Simulation summary

zircon-type hafnium silicate, F–Y defect pair (F_O–Y_Hf), charge -1, spin 1/2, about Cs symmetry, nucleus: Hf with 7 O at 2.10 to 2.23 Å and 1 F at 2.34 Å, 3.3 Å from the atom with the most spin by r²SCAN on HSE06 geometries (remark: this charge is never the stable one; the isotropic part lacks core polarization) → ¹⁷⁷Hf isotropic hyperfine parameter a_iso 12.3 MHz, ¹⁷⁷Hf dipolar HFC A_dip (A∥ = A_iso + 2A_dip) 1.10 MHz
diffusion of the interstitial O along the coincidence interface of tetragonal WSi2(110) with N-terminated TiN(111), surface cell ratio 4:9, misorientation 0.2°, ε1 = 1.2% and ε2 = 0.4% in TiN by r²SCAN (remark: this method missed its lab check; an idealized interface; some host atoms leave their sites in the lowest form) → segregation energy referenced to the identical defect in bulk WSi2 (negative values favor segregation) -4.19 eV